DFT results

Ta4Pd3Te16 (C2/m, no. 12), crystal structure from r²SCAN, cell edges b, c, a in order of increasing length by HSE06 + Boltzmann transport with a constant mean free path (remark: not checked against measurements; without dispersion, so weakly bound layers or chains may lie too far apart) => three-axis average of the transverse orbital MR at a field-mean free path product of 100 T nm 2.3 %, three-axis average of the transverse orbital MR at a field-mean free path product of 1000 T nm 63 %, orbital Δρ/ρ (B ∥ I, three-axis average, Bℓ = 100 T nm) 1.6 %, orbital Δρ/ρ (B ∥ I, three-axis average, Bℓ = 1000 T nm) 42 %
VP2 (C2/m, no. 12), crystal structure from r²SCAN, cell edges b, c, a in order of increasing length by PBEsol + Boltzmann transport with a constant mean free path (remark: not checked against measurements) => three-axis average of the transverse orbital MR at a field-mean free path product of 100 T nm 4.3 %, three-axis average of the transverse orbital MR at a field-mean free path product of 1000 T nm 110 %, orbital Δρ/ρ (B ∥ I, three-axis average, Bℓ = 100 T nm) 1.5 %, orbital Δρ/ρ (B ∥ I, three-axis average, Bℓ = 1000 T nm) 24 %
CaCuSn (Imm2, no. 44), after r2SCAN structural relaxation, unit cell with a < c < b by r²SCAN with spin–orbit coupling + Boltzmann transport with a constant mean free path (remark: not checked against measurements) => three-axis average of the transverse orbital MR at a field-mean free path product of 100 T nm 2.9 %, three-axis average of the transverse orbital MR at a field-mean free path product of 1000 T nm 89 %, orbital Δρ/ρ (B ∥ I, three-axis average, Bℓ = 100 T nm) 1.2 %, orbital Δρ/ρ (B ∥ I, three-axis average, Bℓ = 1000 T nm) 26 %